Au3AgO6 [No. 1] by DFT-LDA (remark: doubtful: it includes the strain energy of another functional's geometry) -> formation energy referenced to the Fdd2 phases of Ag2O3 and Au2O3 -8.898 meV per atom